Simulation summary

| compound | symmetry | theory | minimum atomic pair distance r_min [Å] |
|---|---|---|---|
| La2NiAu2 | C2/m | r2SCAN | 2.588 |
| ScGaN2 | C2/m | r2SCAN | 2.107 |